Formula	Symmetry	Theory	Result	experiment
Ra2AmIrO6	Fm-3m, No. 225	r2SCAN	per-atom electron population of the occupied Am(6d) states 1.6; centre of gravity of the occupied Am 6d states with respect to the Fermi energy -4.71 eV; per-atom electron population of the occupied Am(5f) states 6.2; centre of gravity of the occupied Am 5f states with respect to the Fermi energy -1.05 eV; per-atom electron population of the occupied Ir(5d) states 6.5; centre of gravity of the occupied Ir 5d states with respect to the Fermi energy -4.17 eV	-
Ra2LaPtO6	Fm-3m, No. 225	r2SCAN	6d-projected local density of states at the Fermi level per eV per radium atom 0.10; 5d-projected local density of states at the Fermi level per eV per lanthanum atom 0.062; 4f-projected local density of states at the Fermi level per eV per lanthanum atom 0.060; 5d-projected local density of states at the Fermi level per eV per platinum atom 2.12; 2p-projected local density of states at the Fermi level per eV per oxygen atom 0.50	-
MgPd4Pt4	I4/mmm, No. 139	r2SCAN	mean Bader atomic volume of magnesium 5.1 Å³; mean Bader atomic volume of palladium 15.6 Å³; mean Bader atomic volume of platinum 17.1 Å³	-
lautarite calcium iodate	-	r2SCAN shifted to the HSE06 gap	n(589 nm) nearly ⊥ ab 1.86; real part of the refractive index for E ∥ b at 589 nm 1.98; real part of the refractive index at 589 nm with the electric field 6° off the a axis 2.02	refractive index 1.84 (lautarite, at 589 nm)
NaTlMoCl6	P-31c, No. 163	HSE06	calculated direct band gap 1.52 eV	-
ordered SrRh2Sb1.5As0.5	P-4m2, No. 115	r2SCAN	density of states at the Fermi level with spin-orbit coupling 0.49 per eV per atom	-
Co4Pt5	I4/mmm, No. 139	r2SCAN	mean atomic volume 13.6 A^3/atom	-
Ni5GaSi	P4/mmm	r2SCAN	hyperbolic bandwidth 0.00 eV; absorptive part ε_2 of the interband dielectric function averaged from 800 to 2500 nm 49	-
LiBaLuS3	Cmcm, No. 63	r2SCAN	E above hull 0.0 meV atom⁻¹; energy of cohesion 5.03 eV atom⁻¹; crystallographic density D_x 5.02 g/cm^3	-
URuS3	Pnma, No. 62	r2SCAN	average U Bader charge 2.07 e; average Ru Bader charge 0.62 e; average S Bader charge -0.90 e	-
BaFe2Nb2(PO4)6	P21/c	r2SCAN+U	mean Bader atomic volume of barium 25.6 Å³; mean Bader atomic volume of iron 7.4 Å³; mean Bader atomic volume of niobium 8.9 Å³; mean Bader atomic volume of phosphorus 2.8 Å³; mean Bader atomic volume of oxygen 16.1 Å³	-
AgCuAl2O4	P-6m2, No. 187	r2SCAN	energy spacing of the two uppermost valence bands 0.96 eV	-
Ca8Mg2In	Imm2, No. 44	r2SCAN	average Ca Bader charge 1.13 e; average Mg Bader charge -2.96 e; average In Bader charge -3.13 e	-
Zn(BF4)F	C2/c, No. 15	r2SCAN	elastic stiffness constant C11 98.5 GPa; elastic stiffness constant C12 8.9 GPa; elastic stiffness constant C13 45.8 GPa; elastic stiffness constant C22 29.2 GPa; elastic stiffness constant C23 14.8 GPa; elastic stiffness constant C33 98.0 GPa	-
Nb5SnB2	I4/mcm	r2SCAN	absorptive part of the interband relative permittivity at 3 eV 16; absorptive part of the interband relative permittivity at 5 eV 12	-
LaAuSbS	R-3m, No. 166	r2SCAN+rVV10	crystallographic density D_x 7.63 g/cm^3	-
MgAg2Sn	P4/mmm, No. 123	r2SCAN	per-atom electron population of the occupied Ag(4d) states 9.8; centre of gravity of the occupied Ag 4d states with respect to the Fermi energy -5.40 eV; per-atom electron population of the occupied Sn(5s) states 1.7; centre of gravity of the occupied Sn 5s states with respect to the Fermi energy -7.14 eV; per-atom electron population of the occupied Sn(5p) states 3.2; centre of gravity of the occupied Sn 5p states with respect to the Fermi energy -3.26 eV	-
MgTiPd2Ga2	P-3m1, No. 164	r2SCAN	lightness in the CIE L*a*b* color space 77; CIE a* 3; colour coordinate b* 5; chroma (C*_ab) 6	-
Y2CI2	P-3m1, No. 164	HSE06	calculated direct band gap 1.60 eV; calculated SOC-corrected band gap 0.89 eV; calculated direct band gap with SOC 1.58 eV	-
Na2NiMn2O6	C2/m, No. 12	r2SCAN+U	magnetic moment on the nickel atom -1.65 Bohr magnetons; magnetic moment on the manganese atom 2.67 Bohr magnetons	-
Hf2Pd9Zn	P4/mmm	r2SCAN	N(E_F) 0.48 per eV per atom	-
PtAu(SO4)2	C2/m, No. 12	r2SCAN	EFG tensor eigenvalue V_zz for S -1.45 ×10²¹ V/m²; EFG asymmetry parameter η at the S site 0.87; modulus of the sulfur nuclear quadrupole coupling e²Qq/h 2.43 MHz; highest-frequency S NQR line 1.36 MHz	-
NaLi2PaS4	P2/m, No. 10	r2SCAN	ΔE_f -1.65 eV atom⁻¹	-
SrAg2GeSe4	Pmn2_1, No. 31	r2SCAN+rVV10 shifted to the HSE06 gap	refractive index for 589 nm light polarised parallel to the a-axis 2.93; real part of the refractive index for E ∥ b at 589 nm 2.92; refractive index n in the crystallographic c direction at λ = 589 nm 2.95	-
NiIrSn2	Pmma, No. 51	r2SCAN	density of states at the Fermi level with spin-orbit coupling 0.51 per eV per atom	-
NbAlB4	P6/mmm	r2SCAN	C_abs/V of a small sphere in water (400–700 nm) 11 μm²/μm³; C_abs/V of a small sphere in water (700–1350 nm) 4.6 μm²/μm³	-
MnPO4	P-1	r2SCAN+U	mean atomic volume 12.3 A^3/atom	-
Li5CrI8	Cmmm, No. 65	r2SCAN+U+rVV10	E above hull 5 meV atom⁻¹; crystallographic density D_x 4.48 g/cm^3; SOC-corrected formation energy -1.118 eV atom⁻¹	-
VFe3Ni12	P4/mmm, No. 123	r2SCAN	3d-projected local density of states at the Fermi level per eV per vanadium atom 0.68; 3d-projected local density of states at the Fermi level per eV per iron atom 0.29; 3d-projected local density of states at the Fermi level per eV per nickel atom 0.57	-
Nb4V3Mo4	C2/m	r2SCAN	hyperbolic bandwidth 0.00 eV; absorptive part ε_2 of the interband dielectric function averaged from 800 to 2500 nm 48	-
PaHTe	P-6m2	r2SCAN	net magnetic moment μ 0.00 μ_B/atom	-
TlPbSeCl	R3m	r2SCAN+rVV10	calculated direct band gap 1.20 eV; calculated SOC-corrected band gap 0.83 eV	-